Computed values

K₄SnPb₃Br₁₂ in #87 was studied in TM, where its calculated Eg^dir equals 1.760 eV.
Within PET-OMat-S (machine-learned potential), Co₂TiSi₂ in #139 is found to have a single-crystal elastic constant C44 of 70.11 GPa, a VRH Poisson's ratio of 0.312, a polycrystalline P-wave velocity of 6.907 km/s, a polycrystalline shear wave velocity of 3.607 km/s and an elastic-constant Debye temperature TD of 513.0 K.